## one Zr atom on free-standing pristine monolayer 1T-ZrS2
r²SCAN+rVV10 results
remark: this method missed its lab check; may not be converged
adsorption energy at the most stable site, relative to the isolated atom (positive = bound): 5.39 eV
transition-state energy relative to the isolated atom, for passage through the sheet: -2.81 eV
most favorable site energy measured from bulk zirconium: 0.56 eV
transition-state energy for passing through the sheet, relative to bulk Zr: 3.14 eV

## one K atom on free-standing pristine monolayer 1T-TiS2
RPBE on r²SCAN+rVV10 geometries results
remark: the same calculation in r2SCAN+rVV10 missed its lab check
adsorption energy at the most stable site, relative to the isolated atom (positive = bound): 2.89 eV
transition-state energy relative to the isolated atom, for passage through the sheet: 2.64 eV